DFT results

Compound  Symmetry  Case  Functional  Result  experiment
CeNiTeO6  P42nm  -  r2SCAN+U  maximum atomic magnetic moment μ_max 1.73 μB; μ_0M_s 0.00 T; lowest energy among non-FM spin configurations, referenced to FM -3 meV per magnetic atom  -
Li5Mn6O12  P1  temperature: 300  Boltzmann equation in PET-OMat, on a structure that the potential relaxed and DFT didn't  average phonon broadening relative to mode frequency at 300 K from the BTE with a machine-learning force field 6.97 %; proportion of lattice thermal conductivity due to interband phonon tunnelling at 300 K (Boltzmann transport, machine-learned interatomic potential) 29.25 %; fractional four-phonon scattering rate Γ_4/Γ_tot of heat-carrying phonons at 300 K from the Boltzmann transport equation (BTE) using an ML interatomic potential 21.9 %; κ-weighted median phonon MFP (MLIP, BTE, 300 K) 12.7 nm  -
nitrosyl chloride (NOCl)  P21/m  -  BSE on r2SCAN  nitrogen K-edge XANES linear dichroic signal 23.77 Mb; BSE core-exciton binding energy of the first N K-edge peak 3.7 eV  -
Mg2HgTe3  Imm2  -  HSEsol  volume per atom 33.3 A^3/atom  -
Hf2CuGa3(31-2)  Cm  -  r2SCAN+rVV10  surface energy 1.98 J/m^2  -
Zn2OSe  I-42d  -  DFT-HSE06  theoretical E_g 1.83 eV  -
La2Rh3Bi2  I213  -  r2SCAN+rVV10  Drude plasma frequency for E ∥ a 1.50 eV; plasma energy along the b direction 1.50 eV; ω_p (E ∥ c) 1.50 eV; intraband plasma frequency maximised over crystal directions 1.50 eV  -
TlSe-type thallium indium disulfide  -  -  r2SCAN+rVV10  formation energy -0.68 eV/atom  -
Li12Mg6Ga  R-3  -  r2SCAN+rVV10  K_0 21 GPa  -
LaYO2(O2)  Cm  -  DFT-r2SCAN  clamped-ion dielectric permittivity ε(∞) 4.04; lowest optical phonon frequency at Γ 118 cm-1; wavenumber of the highest vibrational mode at the Brillouin zone center with TO–LO splitting 856 cm-1; average polar-mode frequency ⟨ω⟩ 251 cm-1  -
ScTiN2  R-3m  -  isotropic Eliashberg theory in r2SCAN  r2SCAN-based critical temperature within the isotropic Migdal–Eliashberg formalism 1.8 K  -
fergusonite lanthanum niobate  -  -  r2SCAN+rVV10  ρ 5.94 g/cm3; decomposition energy (negative if stable) -84 meV/atom; cohesive energy 7.20 eV/atom  density 5.906 g/cm³ (monoclinic, powder, X-ray density, XRD unit cell)